First-principles data

Within RPBE, S at a Ni site of the [-111] Σ7 (321) symmetric tilt grain boundary in NiAl with the CsCl structure (0.92 nm² per solute atom) (remark: not checked against measurements) is found to have an E_seg at the most stable segregation site, relative to a substitutional site in bulk NiAl (negative if bound) of -1.36 eV.